crystal, space group, method, magnetic moment [μB/atom]
KBaAg₂O₄, "P4/mmm, tetragonal", r2SCAN meta-GGA, 0.00
BaY2NiO5, Immm, DFT (PBE), 0.00
mercuric oxide, "P3₂21, trigonal", r2SCAN+rVV10, 0.00
GdNb₂BeB₅, "P6₃/mmc, hexagonal", r2SCAN meta-GGA, 0.78
Cs₃LaF₆, "R3̄, rhombohedral", r2SCAN meta-GGA, 0.00
cesium zinc trifluoride, "R3̄m, rhombohedral", DFT (PBE), 0.00
lithium metagermanate, "Pnma, orthorhombic", r2SCAN meta-GGA, 0.00
chromium(II) fluoride, "Pna2₁, orthorhombic", r2SCAN+U+rVV10, 1.33